DFT results

amorphous multicomponent oxide with In, Ga and Zn cations in a mole ratio of 1:2:1, O atom (bonded to 1 In, 1 Ga and 1 Zn at 1.81 to 2.10 Å), undefected host, quenched structure no. 8 / LAK on r2SCAN geometries (remark: such values missed their lab check; a learned potential made the glass; the sign means little, as η is near 1) / ¹⁷O QCC (C_Q) -2.94 MHz